First-principles data

HSE06-D3(BJ)//r2SCAN+rVV10 run on fivefold-coordinated site on the α-AlF₃ (01-12) surface, ligand transfer F* + AlCl(CH3)2 → CH3* + AlFCl(CH3), which hands CH3 to a top Al atom (originally bonded to 5 F), 1.92 nm² surface cell (remark: not checked against measurements) finished: energy of the most strongly bound state found (relative to the separated reactants) = -2.07 eV, reaction energy (from the most strongly bound state found to the separated products) = 2.96 eV